Calculated properties

the aqueous-phase reaction between Si(OH)2(NH2)(OSiH3) and H2O2 forming Si(OH)2(NH2)(OOH) and SiH3(OH) (solutes in molecular (undissociated) form, 1 M in pure water, implicit solvation only) was studied in ωB97M-V/SMD//B3LYP-D4 (remark: checked against only a few measurements), where its Gibbs energy of reaction at 25 °C equals 25.6 kJ/mol and its electronic energy of reaction equals 28.0 kJ/mol.
Within HSE06 on r²SCAN geometries, an O atom (bonded to 4 In; to 3 In without the defect; 3.33 Å from the defect) at an O vacancy (charge 0; the missing O was bonded to 2 In and 1 Zn; nearest metals Zn at 1.7 Å, In at 2.1 Å, In at 2.5 Å, Zn at 2.7 Å and In at 3.0 Å) in a-InZnO (In:Zn = 5:1) (remark: such values missed their lab check; a learned potential made the glass; it may ionize in a larger cell) is found to have a quadrupole coupling C_Q of ¹⁷O of -2.93 MHz.
The tin-copper pair (Sn(Hf)–Cu(i)) in baddeleyite-type hafnium(IV) oxide (defect charge of +3) was studied in DFT (r2SCAN) (remark: such values missed their lab check), where its initial-state O 1s binding-energy shift from the perfect crystal (one atom 4.1 Å from the defect's centre) equals 0.26 eV.
the aqueous cleavage of the Si-N bond of Si(SiH3)3-NHSiH3 (a cluster model of silicon-rich nitride) by HF with H3O⁺ (3 more waters included explicitly, 1 mol dm⁻³ etchant with its components already associated, proceeds associatively) was studied in PBE0-D3(BJ)/SMD//B3LYP-D4 (remark: this method missed its lab check; no saddle was found, so a constrained structure stands in for it), where its Gibbs energy of the second transition state relative to the separated reactants (Si-N breaks, 25 °C) equals 15.6 kJ/mol.
substitutional C on an O site with added H near the amorphous SiO2/amorphous InGaZnO4 interface (1.7 Å deep in a-InGaZnO4, measured from interface 1) was studied in HISS (remark: one site in one model; includes a wider rearrangement of the stack; an unsure charge correction; its depth differs with its charge; the passivant doesn't stay bonded at the defect; a nearby site is lower; a lower state of another sort isn't counted; not checked against measurements), where its passivation reaction energy (negative if exothermic) exchanging atoms with H2 molecules (Fermi level at mid-gap of amorphous InGaZnO4) equals -2.02 eV.
Within DFT (r2SCAN), the aluminum-vacancy pair (Al(Si)–V(C)) in 4H-carborundum (most favourable atomic arrangement for each defect charge) (remark: the spin is unsure; not checked against measurements) is found to have a transition level above valence band (0/-1) of 2.10 eV, a pressure coefficient of the transition level's height above the valence band (0/-1) of -4 meV/GPa and a pressure coefficient of the transition level's depth below the conduction band (0/-1) of 6 meV/GPa.
Pt at the coincidence heterointerface of Cu(111) on Si-terminated 3C-SiC(111) (areal solute density 1/0.72 nm⁻², commensurate 13:9 surface cells, θ = 13.9°, ε(SiC) = -1.4%, -1.4%) was studied in DFT-PBEsol (remark: not checked against measurements; an idealized interface, with no sites tried inside the SiC), where its segregation energy from a substitutional site in bulk Cu (negative if bound) (most stable site) equals -0.43 eV.
The reaction Pd* + 2 Cl* + HNMe2(g) → Pd vacancy + PdCl(NMe2)(g) + HCl(g) at a top Pd atom (originally bonded to 4 Cl) on α-PdCl2(110) (1.55 nm² cell) was studied in rev-vdW-DF2//r²SCAN+rVV10 (remark: r2SCAN+rVV10 missed its lab check on which materials etch; another spin state is close in energy), where its overall reaction energy per atom removed equals 4.75 eV.
Within PBEsol on r²SCAN geometries, a recoiling As atom in AlAs (F-43m) (bonded to 4 Al, 144-atom cell at 0 K, kicked along [0.75 0.4 1], 54° from pointing at a bonded neighbour, on a line that passes 1.4 Å from the As atom 3.8 Å ahead, one trajectory after a recoil of 17.2 eV) (remark: not checked against measurements) is found to have an energy stored in the relaxed damage of 6.62 eV.
Within hybrid DFT (HSE06), the (V_O + H) complex near the interface of a Hf0.5Zr0.5O2/SiO2 stack on a Si(001) substrate (0.1 Å into the amorphous SiO2 from interface 2, the first interface of SiO2 with Hf0.5Zr0.5O2) (remark: one site in one model; shallow levels aren't counted) is found to have a stable charge across the gap of Si of 1 e.
Within r²SCAN+rVV10, a free-standing (11-20) film of 10 cation layers cut from wurtzite (P63mc) AlN (with 4 H2O taken up on each face per 27 Å² cell) (remark: not checked against measurements) is found to have a change from the bulk in the spacing between cation layers 1 and 2 (counted from the surface, mean of both faces) of 46.7 %, a change from the bulk in the spacing between cation layers 2 and 3 (counted from the surface, mean of both faces) of 0.8 %, a change from the bulk in the spacing between cation layers 3 and 4 (counted from the surface, mean of both faces) of -0.3 %, a change from the bulk in the spacing between cation layers 4 and 5 (counted from the surface, mean of both faces) of 0.1 % and a change from the bulk in the spacing between cation layers 5 and 6 (counted from the surface, mean of both faces) of 0.0 %.
Within hybrid DFT (HSE06), the aluminum-tungsten pair (Al(Hf)–W(Hf)) in hafnium zirconate (HfZrO4) (Pc, monoclinic) (polar orthorhombic phase, Hf and Zr in alternate (001) planes, charge -2, spin 3/2, about C1 symmetry, nucleus: O with 1 Al at 1.87 Å and 2 Zr at 2.01 to 2.15 Å, 3.06 Å from the atom with the most spin) is found to have a principal ¹⁷O hyperfine value (smallest in size) of -3.53 MHz, a principal ¹⁷O hyperfine value (middle in size) of -3.62 MHz, a principal ¹⁷O hyperfine value (largest in size) of -7.50 MHz and a core-polarization part of the isotropic ¹⁷O hyperfine coupling of 0.84 MHz.